First-principles data

Formula & Case & Functional & Total magnetization of the cell [μ_B] & Largest on-site spin moment [μ_B] \\
\hline
SnAu2F8 & Hg substituting for Au in a sheet, 1 in 6 & GGA-PBEsol & 1 & 0.295 \\
zinc silicate phase II & substitutional vanadium on the silicon site, 1 in every 4 substituted & r²SCAN & 1 & 0.800 \\